formula	space group	functional	Re εr at 633 nm wavelength	imaginary permittivity ε″ at 633 nm
Sc4BiPSe2	P2/m, monoclinic	r2SCAN	5.1	9.5
Ag2Zn3Al	C2/m, monoclinic	r2SCAN	-25	22
PtAu6Zn10	P-31m, trigonal	r2SCAN	-18	18
La8Ir4Au	R-3m, rhombohedral	r2SCAN	-3.4	11
AgAu2In2	P4/mbm, tetragonal	r2SCAN	-25	16
Ti3TaC	C2/m, monoclinic	r2SCAN	1.7	19
InSn2Sb	I-42d, tetragonal	r2SCAN+rVV10	13	15
Ni3FeSe4	P-43m	r2SCAN	-4.2	9.9